DFT results

[DFT-r2SCAN] LiZnBiF6 [P3]: lowest zone-center optical phonon frequency (negative if imaginary) = 74.32 cm-1, mean high-frequency relative permittivity = 2.897, orientationally averaged refractive index in the long-wavelength limit = 1.702, extraordinary minus ordinary refractive index = 0.006
[HISS] Y2AlSi2 [Immm], biaxial ε_∥ = +0.5%, (001) plane: lowest zone-center optical phonon frequency (negative if imaginary) = 150.2 cm-1
[PET-MAD-S 1.6 (machine-learned potential)] LaScCuSi2 [I-4m2]: lowest zone-center optical phonon frequency (negative if imaginary) = 78.65 cm-1
[DFT-PBEsol] CsKSb2SSe3 [P1], -0.75% biaxial strain in the (001) plane: lowest zone-center optical phonon frequency (negative if imaginary) = 23.85 cm-1, mean high-frequency relative permittivity = 5.939, orientationally averaged refractive index in the long-wavelength limit = 2.437
[DFT-PBEsol] Ba2SH2 [P-3m1], at 4.5 GPa: lowest zone-center optical phonon frequency (negative if imaginary) = 80.57 cm-1, mean high-frequency relative permittivity = 4.703, orientationally averaged refractive index in the long-wavelength limit = 2.169, extraordinary minus ordinary refractive index = 0.015
[vdW-DF3-opt2] NbAs [I41md]: lowest zone-center optical phonon frequency (negative if imaginary) = 147.1 cm-1
[DFT-r2SCAN] Sc2AlN3 [Pmmn]: lowest zone-center optical phonon frequency (negative if imaginary) = -84.88 cm-1
[DFT-PBEsol] SrPdCl6 [R-3m]: lowest zone-center optical phonon frequency (negative if imaginary) = -50.40 cm-1
[PET-OMat-S (machine-learned potential)] CSi4 [I-4m2]: lowest zone-center optical phonon frequency (negative if imaginary) = 113.8 cm-1
[DFT-PBEsol] RaPtBr6 [R-3m]: lowest zone-center optical phonon frequency (negative if imaginary) = -34.09 cm-1
[DFT-HSE06] MgZrIrIn [F-43m]: lowest zone-center optical phonon frequency (negative if imaginary) = 131.5 cm-1
[DFT-r2SCAN] barium nickelate [P6_3mc], +2.4% uniaxial deformation along [1-100], cell otherwise fixed: lowest zone-center optical phonon frequency (negative if imaginary) = 21.00 cm-1, mean high-frequency relative permittivity = 5.473, orientationally averaged refractive index in the long-wavelength limit = 2.340
[PET-MAD-S 1.6 (machine-learned potential)] wurtzite SiGe, external pressure of 1 GPa: lowest zone-center optical phonon frequency (negative if imaginary) = 79.97 cm-1
[DFT-r2SCAN] La2YScO6 [P1]: lowest zone-center optical phonon frequency (negative if imaginary) = 81.28 cm-1, mean high-frequency relative permittivity = 4.041, orientationally averaged refractive index in the long-wavelength limit = 2.010
[DFT-PBEsol] BaMgAg2Au [Imm2]: lowest zone-center optical phonon frequency (negative if imaginary) = 62.65 cm-1, e-ph coupling constant = 0.329, conduction-electron mean free path at 300 K = 9.837 nm
[DFT-PBEsol] Cd3S2Se [P63mc]: lowest zone-center optical phonon frequency (negative if imaginary) = 22.63 cm-1, directionally averaged lattice thermal conductivity κ_L at 300 K = 7.712 W/mK, c-axis phonon thermal conductivity κ_ph at T = 300 K = 6.596 W/mK, κ_l,avg (300 K, no isotope scattering) = 7.950 W/mK